{"formula": "bare Mo(110)", "case": "surface Mo atom (bonded to 10 Mo, and to 3 C of the adsorbate; 0.2 Å above the adsorbate-free surface's top heavy atom) beside the adsorbed product of the step Pt(MeCp)Me3 → Pt(MeCp)Me2* + Me*, coverage 0.89 per nm²", "xc": "r²SCAN+rVV10", "remark": "the product may have lower forms", "minimum Mo–Mo bond length [Å]": 2.65, "longest Mo–Mo bond length [Å]": 3.22, "smallest r(Mo–C) to the adsorbed species [Å]": 2.09, "Mo-C bond length to adsorbate (max) [Å]": 2.41}